DFT results

When AsIn3P2 (No. 99) is calculated with r²SCAN (remark: doubtful: it includes the strain energy of another functional's geometry), the enthalpy of formation is -0.08 eV atom⁻¹.

When AsO6PbSb (No. 149) is calculated with TPSS (remark: doubtful: it includes the strain energy of another functional's geometry), the enthalpy of formation is -1.39 eV atom⁻¹.